Calculated properties

crystal & case & theory & remark & mixing energy relative to isostructural BiSbS$_3$ and BiSbSe$_3$ sheets [meV atom⁻¹] \\
\hline
BiSbSeS$_2$ & nanosheet & PBEsol+D3(BJ) & doubtful: it includes the strain energy of another functional's geometry & 4.660 \\